tetragonal Sr4MnRe3Si4 in I-42m, #121 / r2SCAN meta-GGA (remark: not the ground state) / average DOS within approximately ±0.4 eV of the Fermi level: 0.552 states/eV per atom / near-EF spin polarization: 4.77 % / maximum atom-resolved spin moment: 3.652 Bohr magnetons / mixing enthalpy with respect to P4/nmm SrMnSi and P4/nmm SrReSi: -52.78 meV per atom
monoclinic IrNiAg5 in Cm, #8 / HSE06 hybrid DFT / calculated bandgap energy: 0.00 eV
orthorhombic TaVO5 in Pnma, #62, C_O defect (site 3 of 4), 1 in 20 / DD-RSH-CAM / calculated largest gap near EF: 3.567 eV / calculated electronic gap between occupied and empty levels: 3.567 eV / net spin magnetisation per cell: 2 Bohr magnetons
tetragonal HfVGe in P4/nmm, #129, (001)-oriented surface, 14.4 Å film / MS0 / E_vac − EF: 2.77 eV
orthorhombic La2CuAuIn6 in Amm2, #38 / vdW-DF-cx / volume per atom: 24.4 Å³/atom
orthorhombic MgSc4In3 in Pmma, #51, neutral Va_Sc defect (site 1 of 2), 32-atom cell / r2SCAN meta-GGA / average DOS within approximately ±0.4 eV of the Fermi level: 0.750 states/eV per atom
MgRhPdGa in F-43m, neutral Ga-on-Pd antisite, 32-atom cell / DFT (PBEsol) / average DOS within approximately ±0.4 eV of the Fermi level: 0.428 states/eV per atom
monoclinic Ni4CuSn in C2/m, #12 / MACE-MPA-0 (machine-learned potential) / E_f: -0.06 eV/atom
YNiAl3 in Pnma, (010) surface, 8.0 Å film / r2SCAN+rVV10 (remark: doubtful: it includes the strain energy of another functional's geometry) / specific surface energy: 1.76 J/m2
Ta10W in C2/m, (001) surface, 6.2 Å film / r2SCAN meta-GGA / ⟨dNN⟩: 2.691 Å / z_max − z_min of the slab's atomic positions: 4.990 Å / shortest interatomic distance: 2.509 Å
V4HfTiO10 in Amm2 / r2SCAN meta-GGA / maximum atom-resolved spin moment: 1.607 Bohr magnetons
triclinic Ag8Cu in P-1, #2, (001)-oriented surface, 12.2 Å film / optB88-vdW / average DOS within approximately ±0.2 eV of the Fermi level: 0.260 states/eV per atom